First-principles data

crystal, system, functional, remark, ground-state Bader charge of Ru [e], Bader charge of Ru with the core hole (hole charge included) [e], spread of initial-state Ru 3d5/2 binding-energy shifts over like sites (maximum minus minimum) [eV]
clean (0001) surface of ruthenium, "surface Ru atom (bonded to H and 9 Ru, and to Si of the adsorbate; 0.1 Å above the adsorbate-free surface's top heavy atom; one of 4 alike) beside reacted Si2H6 (split into H2Si2 (on Ru) and 4 × H (on Ru)), coverage 0.99 per nm²", r2SCAN on r2SCAN+rVV10 geometries, other products may be lower, -0.17, -0.45, 0.09
clean RuAl(110) surface, "surface Ru atom (bonded to 6 Al and 4 Ru, and to Cl of the adsorbate; 0.1 Å above the adsorbate-free surface's top heavy atom; one of 2 alike) beside intact adsorbed SOCl2, coverage 1.00 per nm²", r2SCAN on r2SCAN+rVV10 geometries, "partly dissociated, with a bond stretched by over 18%; at best metastable, as a reacted form is lower", -1.53, -1.42, 0.06